Calculated properties

Q: What does HSE06 (relaxed in HSE06) give for F_i defect in amorphous In-Ga-Zn oxide, cation ratio In:Ga:Zn = 2:2:1 (at a site where it rests at charge -1 as a fluoride ion, with F bonded to Zn at 1.96 Å, In at 2.10 Å, Fermi level at the conduction band minimum, against ½F2) (remark: a learned potential made the glass; not checked against measurements; one site in one model)?
A: The formation energy (charge -1) is -3.35 eV.

Q: What does r2SCAN+rVV10//rev-vdW-DF2 give for Ti(HBr)(NH)Br3* on N/Ti-terminated TiN(100) (remark: the same calculation in rev-vdW-DF2 missed its lab check)?
A: The formation energy (against Ti(s), HBr(g), NH3(g) and H2(g)) is -8.60 eV.

Q: What does r2SCAN+rVV10//rev-vdW-DF2 give for CN adsorbed on Al-terminated Al3Ta(110) (remark: the same calculation in rev-vdW-DF2 missed its lab check)?
A: The formation energy (against CH4(g), NH3(g) and H2(g)) is 2.57 eV.

Q: What does r2SCAN+rVV10//rev-vdW-DF2 give for IrO* on O-precovered Ir(111), 7.8 O nm⁻² (1.03 nm² cell) (remark: the same calculation in rev-vdW-DF2 missed its lab check on clean surfaces)?
A: The formation energy (against Ir(s), H2O(g) and H2(g)) is 2.59 eV and the change in adsorption energy from the clean surface (positive if weaker) is 1.24 eV.